First-principles data

Q: What does the study of a defect in HSE06 (with r2SCAN+rVV10's lattice and size correction) give for a substitutional Zr impurity at the Ac site in TlAcTe2 (#166)?
A: The ionisation energy of the Zr donor (E_CBM − ED) from HSE06 is 0.57 eV, the EA − E_VBM of the defect (HSE06) is 1.70 eV and the HSE06 depth of the defect's deepest level from the nearer band edge is 0.57 eV.

Task: estimate the r2SCAN meta-GGA result for Cu16Ta3Nb12WO48 (#8) (remark: the magnetic order is undecided).
Answer: maximum local moment m_max 0.28 μB and saturation magnetization 0.01 T

Task: estimate the r2SCAN meta-GGA result for La3Y2Hf5N10 (C2/m).
Answer: E_f -1.84 eV/atom

Q: What does r2SCAN+rVV10 give for the vanadyl arsenate (001) surface (#2)?
A: The surface energy per unit area is 0.23 J/m2.

Task: estimate the r2SCAN meta-GGA result for CuBS2 (#122).
Answer: theoretical density 4.09 g/cm3, formation energy ΔEcp relative to the most competing phases -16 meV per atom and cohesive energy of the solid 4.44 eV/atom

Task: estimate the r2SCAN+rVV10 result for ZrGe8Si3Se24 (#5).
Answer: average volume per atom 27.1 Å3/atom

Task: estimate the r2SCAN+U result for CoVO4 (#12).
Answer: formation energy of a surface O vacancy 0.44 eV

Task: estimate the r2SCAN meta-GGA result for ordered Ba0.1Ca0.9Ir2 (#166) (remark: the magnetic order is undecided).
Answer: net magnetic moment μ 0.04 Bohr magnetons per atom

Q: What does r2SCAN meta-GGA give for NbPt (#123)?
A: The B0 is 249 GPa.

Task: estimate the r2SCAN meta-GGA result for BaB4N5H (#14).
Answer: calculated band gap 2.98 eV

Task: estimate the r2SCAN meta-GGA result for the Ta3BeB5 (113) surface (#38).
Answer: surface energy per unit area 2.22 J/m2

Task: estimate the r2SCAN meta-GGA result for CoNi2 (#71).
Answer: formation energy of the most stable exchange antisite pair 0.15 eV